Calculated properties

Calculations on a sulfur-on-oxygen substitution paired with a sulfur-on-oxygen substitution (S<sub>O</sub>–S<sub>O</sub>) in m-hafnium oxide (charge +1, spin 1/2, on the O site with 3 Hf at a mean 2.08 Å and the O site with 3 Hf at a mean 2.08 Å, about C1 symmetry, nucleus: O with 3 Hf at 2.08 to 2.12 Å, 2.6 Å from the atom with the most spin) with HSE06 hybrid DFT (remark: this charge is never the stable one) yield a principal ¹⁷O hyperfine value (smallest in size) of -8.87 MHz, a principal ¹⁷O hyperfine value (middle in size) of -8.92 MHz, a principal ¹⁷O hyperfine value (largest in size) of -28.5 MHz and a core-polarization part of the isotropic ¹⁷O hyperfine coupling of 5.31 MHz.

Calculations on the net deposition reaction 5MoOCl<sub>4</sub>(g) + 13SiH<sub>4</sub>(g) = Mo<sub>5</sub>Si<sub>3</sub>(s) + 5SiCl<sub>4</sub>(g) + 5SiO(g) + 26H<sub>2</sub>(g) with rev-vdW-DF2 (remark: this method missed its lab check, putting depositions too far uphill) yield an electronic reaction energy of -8.92 eV, a reaction free energy with each gas at 1 bar (200 °C) of -19.33 eV, a reaction free energy with each gas at 1 bar (300 °C) of -21.29 eV and a reaction free energy with each gas at 1 bar (400 °C) of -23.31 eV.

With PBEsol ΔSCF on r²SCAN+rVV10 geometries, we obtain for a surface O atom (bonded to H and 2 Ti; donating an H bond to Br; 1.2 Å below the adsorbate-free surface's top heavy atom) beside reacted HBr (split into Br (on Ti) and H (on O)) on chlorinated rutile TiO2(110), with 2.6 terminal Cl and 2.6 bridging Cl per nm² (coverage 0.87 × 10¹⁴ cm⁻²) (remark: its lab check passed, but had no case like this; other products may be lower) a core-level O 1s binding energy (from the vacuum level of the adsorbate-free surface, calibrated to one measured line) of 537.59 eV and a core-level O 1s binding-energy shift (relative to the substrate's own line) of 1.06 eV.

With r²SCAN+rVV10, we obtain for the band of the Si-N stretch of NH2 bonded to Si (2 modes per cell) at the reacting site after the step N-H* + SiPh(OMe)3 → N-SiPh(OMe)2* + MeOH on β-Si<sub>3</sub>N<sub>4</sub>(0001) with surface densities of 6.0 nm⁻² for NH<sub>2</sub> and 6.0 nm⁻² for NH (in-plane cell area of 1.5 nm²) (remark: the product may have lower forms) a mean length of the stretching bonds of 1.727 Å and a Cartesian force constant between the bond's two atoms (along the bond) of 20.2 eV/Å².

Calculations on cleavage through a sheet of As on Mo sites in the (100) plane of Mo (molybdenum) [Im-3m, No. 229] (As coverage 2.52 atoms nm⁻² or 1 per 4 primitive 1×1 cells, no net cell charge, cleavage through a 1.58 Å interlayer gap, As on the relaxed free surface after separation) with r2SCAN meta-GGA (remark: r2SCAN probably overstates the clean faces' magnetism) yield a work function (of the face with As) of 3.5 eV.

Calculations on an interstitial titanium atom (Ti<sub>i</sub>) in cristobalite-like germanium diselenide [I-42d, No. 122] with r²SCAN+rVV10 with HSE06 band edges (remark: a lower state may be missing; a charge may not be stable) yield a zero phonon line (electron capture at charge +2) of 1.21 eV, a relaxation energy (electron capture at charge +2) of 0.15 eV, a mean phonon energy (electron capture at charge +2) of 20 meV, a lower bound on the Huang Rhys factor (electron capture at charge +2) of 7.4, a classical barrier to nonradiative capture (electron capture at charge +2) of 1.87 eV and an emission width at 300 K (electron capture at charge +2) of 0.21 eV.

Calculations on MoBr<sub>4</sub>* on Mo<sub>3</sub>Si(110) (Si-terminated) with 7.4 Br per nm² pre-adsorbed (in-plane cell area 1.35 nm²) with rev-vdW-DF2 (remark: this method missed its lab check on clean surfaces) yield an adsorption energy (negative if bound) of -0.44 eV.

With LAK on r²SCAN geometries, we obtain for Zn-doped cubic BN (F-43m) with 1.56% of the B sites substituted (1.3×10²¹ cm⁻³) (neutral dopants on a regular lattice, r2SCAN cell of the dopant-free crystal, SOC off) (remark: not checked against measurements; its carriers are neither clearly free nor bound; the valence band edge is ill-defined) a shift on doping of the lowest level into which the valence band edge splits (majority spin) of -0.349 eV, a spectral weight of the lowest level into which the valence band edge splits (majority spin) of 40 %, a shift on doping of the second-lowest level into which the valence band edge splits (majority spin) of 0.266 eV and a spectral weight of the second-lowest level into which the valence band edge splits (majority spin) of 56 %.

With LAK on r²SCAN geometries, we obtain for an O atom (bonded to 2 In and 2 Ga; 3.70 Å from the defect) at an O vacancy (charge +2; the missing O was bonded to 3 In and 1 Ga; nearest metals Ga at 1.8 Å, In at 2.1 Å, In at 2.1 Å, In at 2.6 Å and Ga at 3.8 Å) in amorphous In-Ga oxide (In:Ga = 2:1) (remark: such values missed their lab check; a learned potential made the glass; includes a lasting rearrangement of the glass) a quadrupole coupling C_Q of ¹⁷O of -1.28 MHz.

Calculations on Al diffusion along the Ir(111)/N-terminated TiN(111) coincidence interface (coincidence-site match of 16:13 surface cells, θ = 13.9°, TiN strain 0.8%, 0.8%) with r2SCAN meta-GGA (remark: this method missed its lab check; an idealized interface) yield an activation energy including any defect formation (along [-101]) of 1.68 eV, an activation energy including any defect formation (along [1-21]) of 1.68 eV, an activation energy in the easiest direction minus the bulk's of -2.43 eV and an activation energy in the easiest direction minus the bulk's, plus the segregation energy of -3.23 eV.

With harmonic transition-state theory on RPBE//rev-vdW-DF2, we obtain for N<sub>2</sub>H<sub>4</sub>(ad) → 2 NH<sub>2</sub>(ad) on Ru(0001) (PF<sub>3</sub> precoverage: 2.9 nm⁻²) (in-plane cell area 1.02 nm²) (remark: any barrier to entering the layer is left out) a log10 of the reaction probability per collision from the gas (300 °C, if the layer doesn't block it) of -0.1.

Calculations on Ni on Ti's site in TiSi [Pnma] with r2SCAN meta-GGA yield a Bader charge of Ni of -0.10 e, a magnetic moment of Ni of 0 μB, a relaxation volume of -3.4 Å³, a shortest Ni-Si distance of 2.42 Å and a shortest Ni-Ti distance of 3.11 Å.

Calculations on one S atom on free-standing monolayer h-BN with a four-atom hole (one B and its three neighbours) with r²SCAN+rVV10 (remark: r2SCAN+rVV10 missed the one such barrier measured; bonds of the sheet break open; only between two bound sites, not for getting free; leaving the opening costs more) yield a barrier to pass through the sheet from where it lands of 0.46 eV.

With r2SCAN meta-GGA, we obtain for V_O with added N near the a-Al<sub>2</sub>O<sub>3</sub>/a-InGaZnO<sub>4</sub> interface (depth in a-Al<sub>2</sub>O<sub>3</sub> = 5.1 Å, relative to interface 2) (remark: one site in one model; shallow levels aren't counted; the defect moves or rebonds away from this site; a nearby site is lower; a lower state of another sort isn't counted; includes a wider rearrangement of the stack; a more oxidized form may be more stable) a stable charge with the Fermi level at the VBM of amorphous InGaZnO4 of 5 e.

Calculations on a Ga atom (bonded to 5 O; 3.89 Å from the defect) at an O vacancy holding one H (charge -1; as H on metal; the missing O was bonded to 1 In, 1 Ga and 1 Zn; nearest metals In at 1.9 Å, Ga at 2.0 Å, Zn at 2.4 Å, In at 2.5 Å and Ga at 3.0 Å) in amorphous phase of In-Ga-Zn-O with 3:2:1 cation stoichiometry with r2SCAN meta-GGA (remark: not checked against measurements; a learned potential made the glass; it may ionize in a larger cell; metals trap two of the electrons, and in HSE06 such forms are almost never as stable as charge +1; includes a lasting rearrangement of the glass; without the cell's charged background, about 0.2 eV higher per unit of positive charge; with the core hole its sign may differ) yield an initial-state Ga 1s binding-energy shift (relative to its element's mean in the defect-free film) of 0.41 eV and an initial-state Ga 1s binding-energy shift (relative to the same atom without the defect) of 0.24 eV.

With harmonic transition-state theory on rev-vdW-DF2, we obtain for the reaction HCOOH* → CHOH* + O* on Pt(111) (remark: this method missed its lab check on barriers) a log10 of the forward rate constant in s⁻¹ (200 °C) of -3.7, a log10 of the forward rate constant in s⁻¹ (300 °C) of -1.0, a log10 of the forward rate constant in s⁻¹ (400 °C) of 0.9, a log10 of the backward rate constant in s⁻¹ (300 °C, per site at unit coverages) of 6.4 and a log10 of the reaction probability per collision from the gas (300 °C) of -12.2.

Calculations on a Zn atom (bonded to 4 O; 3.62 Å from the defect) at an O vacancy holding one H (charge -1; as H on metal; the missing O was bonded to 2 In and 2 Zn; nearest metals Zn at 1.9 Å, In at 1.9 Å, Zn at 2.4 Å, In at 2.6 Å and Zn at 3.0 Å) in amorphous InZnO_x (In/Zn = 1/2) with LAK on r²SCAN geometries (remark: such values missed their lab check; a learned potential made the glass; it may ionize in a larger cell; metals trap two of the electrons, and in HSE06 such forms are almost never as stable as charge +1) yield a quadrupole coupling C_Q of ⁶⁷Zn of 22.3 MHz.

With LAK on r²SCAN geometries, we obtain for an O atom (bonded to 2 Ga and 1 Zn at 1.84 to 1.99 Å) (the higher in coupling of 2 such) in amorphous GaZnO_x (Ga/Zn = 2/1) (quenched sample no. 4, free of defects) (remark: such values missed their lab check; a learned potential made the glass) a quadrupole coupling C_Q of ¹⁷O of 4.82 MHz.

Calculations on gaseous AlMeEt (name: ethyl(methyl)aluminium) with binary-encounter-Bethe (BEB) theory on G0W0 levels//ωB97X-D3(BJ) (remark: not checked against measurements) yield a total electron-impact ionization cross section at 8 eV of 0.168 Å², a total electron-impact ionization cross section at 10 eV of 0.640 Å², a total electron-impact ionization cross section at 12 eV of 1.31 Å², a total electron-impact ionization cross section at 15 eV of 2.92 Å², a total electron-impact ionization cross section at 20 eV of 6.14 Å² and a total electron-impact ionization cross section at 30 eV of 10.3 Å².

With HSE06 hybrid DFT, we obtain for Mg on Ga's site next to Mg on Ga's site in beta-Ga2O3 [C2/m] (charge +1, spin 3/2, on the Ga site with 6 O at a mean 2.00 Å and the Ga site with 6 O at a mean 2.00 Å, about C1 symmetry, nucleus: O with 2 Ga at 1.91 to 2.10 Å and 1 Mg at 2.14 Å, 3.15 Å from the atom with the most spin) a net p spin on the atom (in its PAW sphere) of 0.697 electrons.

With RPBE on rescaled r²SCAN geometries, we obtain for an interstitial nitrogen atom (N<sub>i</sub>) in TiSi<sub>2</sub> (titanium disilicide) [Cmcm, No. 63] (most stable position, N coordination: 3 Si + 2 Ti, N source: N<sub>2</sub>(g)) (remark: not checked against measurements) a solution energy (without zero-point energy) of 1.47 eV and a solution energy (with zero-point energy from r2SCAN) of 1.51 eV.

With r²SCAN with semicore states, we obtain for an In atom (bonded to 5 O at 2.06 to 2.25 Å) in amorphous-phase In<sub>2</sub>O<sub>3</sub> (quenched sample no. 5, free of defects) (remark: such values missed their lab check, which had only other elements; a learned potential made the glass) a quadrupole coupling C_Q of ¹¹⁵In of 268 MHz.

Calculations on a cobalt-on-silicon substitution (Co<sub>Si</sub>) in zinc-blende Si<sub>0.5</sub>Ge<sub>0.5</sub> (ordered alloy, 0 charge state, total spin 1/2, near-C3v symmetry) with HSE06 hybrid DFT (remark: may be spin-contaminated) yield a net spin on all the Co atoms of 2.09 electrons, a net spin on all the Ge atoms of -0.76 electrons and a net spin on all the Si atoms of -0.33 electrons.

With rev-vdW-DF2, we obtain for an adlayer of acac on Al/Cu-terminated η2-CuAl(001) (axes b < c < a) (1.48 nm² cell, acac: acetylacetonate) a work function (0.7 per nm²) of 3.45 eV, a mean Bader charge per adsorbate (0.7 per nm²) of -1.04 e, a work function (1.4 per nm²) of 3.06 eV, a mean Bader charge per adsorbate (1.4 per nm²) of -1.07 e, a work function (2.0 per nm²) of 2.83 eV and a mean Bader charge per adsorbate (2.0 per nm²) of -1.10 e.